Computed values

Heusler ZrCu2Al
functional: GGA-PBEsol
density of states N(E) averaged over approximately E_F ± 0.2 eV: 0.310 states/eV per atom
average electron speed at the Fermi level: 7.214 10⁵ m/s

Nb2RhGa (110) surface (space group Pmmm), 6.9 Å thin film
functional: GGA-PBEsol
density of states N(E) averaged over approximately E_F ± 0.2 eV: 0.822 states/eV per atom

Pt2GeSi, slab model of the (100) surface, ~8 Å slab cut parallel to {110} of the tetragonal parent structure, with Ta occupying the outermost Ge sites
functional: GGA-PBE
density of states N(E) averaged over approximately E_F ± 0.2 eV: 0.441 states/eV per atom

InGaNAs (space group R3m)
functional: PW91
density of states N(E) averaged over approximately E_F ± 0.2 eV: 0.299 states/eV per atom